With PET-OMat-S (machine-learned potential), we obtain for rhombohedral In$_{8}$PAs$_{6}$Sb [R3m, rhombohedral] (remark: without LO-TO splitting) a highest zone-center phonon frequency of 290 cm-1.